Calculated properties

reaction Al(CH3CH(CH2)CH3)* → Al* + CH3CH(CH2)CH3* on η2-CuAl(001) by non-spin-polarized r2SCAN+rVV10//rev-vdW-DF2 in VASP (remark: the same calculation in rev-vdW-DF2 missed its lab check; these minima needn't be the lowest) => forward reaction barrier relative to the local minimum directly before the TS 0.193 eV, barrier of the reverse reaction from the nearest minimum on the product side of the transition state -0.033 eV
reaction cyclo[CH2CH2CH2CH2CH2CH2CH2CH2]* → cyclo[CH2CH2CH2CH2CH2CH2CH2CH]* + H* on θ-CuAl2(101) by non-spin-polarized r2SCAN+rVV10//rev-vdW-DF2 in VASP (remark: the same calculation in rev-vdW-DF2 missed its lab check; these minima needn't be the lowest) => forward reaction barrier relative to the local minimum directly before the TS 1.400 eV, barrier of the reverse reaction from the nearest minimum on the product side of the transition state 0.926 eV
CH₂OH* fragmentation step giving CH₂* + OH* on an Ir(100) slab by non-spin-polarized r2SCAN+rVV10//rev-vdW-DF2 in VASP (remark: the same calculation in rev-vdW-DF2 missed its lab check; these minima needn't be the lowest) => forward reaction barrier relative to the local minimum directly before the TS 0.605 eV, barrier of the reverse reaction from the nearest minimum on the product side of the transition state 1.406 eV
the reaction SiClCH3* → CH3* + SiCl* on HfSi(210) by non-spin-polarized r2SCAN+rVV10//rev-vdW-DF2 in VASP (remark: the same calculation in rev-vdW-DF2 missed its lab check; these minima needn't be the lowest) => forward reaction barrier relative to the local minimum directly before the TS 1.119 eV, barrier of the reverse reaction from the nearest minimum on the product side of the transition state 0.143 eV